{"formula": "scission by aqueous OH⁻ of the Ge–N bond in a GeF3-NH2 cluster modeling the oxidized surface of germanium nitride", "case": "3 additional explicit H₂O, etchant at 1 mol L⁻¹, associative reaction path", "xc": "DLPNO-CCSD(T)/CBS//B3LYP-D4 plus ωB97M-V/SMD solvation", "remark": "this method missed its lab check", "ΔG(TS4) vs. separated reactants (Ge–N cleavage, 25 °C) [kJ/mol]": -77.5, "free energy of the product complex with respect to the isolated reactants at 25 °C [kJ/mol]": -105.6}
{"formula": "the aqueous cleavage of the Ge-O bond of GeF3-OSi(OH)3 (a cluster model of a silicate of Ge) by H3PO4", "case": "3 further explicit waters, etchant at 1 mol/L, associative path", "xc": "ωB97M-V/C-PCM//B3LYP-D4", "remark": "this method missed its lab check; in ωB97M-V/SMD it lies below a neighboring minimum, so is no barrier from that side", "ΔG‡ of TS4 (H transfer) measured from the separated reactants at 25 °C [kJ/mol]": -48.2, "Gibbs free energy of TS5 (H transfer) relative to the separated reactants at 25 °C [kJ/mol]": -40.3}
{"formula": "hydrolysis of the Si–O bond in SiF3-OSn(OH)3 (tin silicate cluster model) by water in aqueous solution", "case": "associative reaction in pure water with 3 more waters included explicitly", "xc": "ωB97M-V/C-PCM//B3LYP-D4", "remark": "this method missed its lab check; no saddle was found, so a constrained structure stands in for it; includes the metal's uptake of water; the metal may hold too few waters; forms with a further bridge, which can be much lower, were left out", "ΔG(TS4) vs. separated reactants (Si–O cleavage, 25 °C) [kJ/mol]": -24.5}
{"formula": "silicon nitride wet-etch step in which aqueous F⁻ with NH4⁺ breaks the Si-N bond of the model cluster Si(OH)F2-NHSiH3", "case": "associative route in 1 M pre-associated etchant with 3 extra explicit solvent waters", "xc": "PBE0-D3(BJ)/SMD//B3LYP-D4", "remark": "this method missed its lab check", "ΔG(TS4) vs. separated reactants (Si–N cleavage, 25 °C) [kJ/mol]": 18.7, "free energy of the product complex with respect to the isolated reactants at 25 °C [kJ/mol]": -26.2}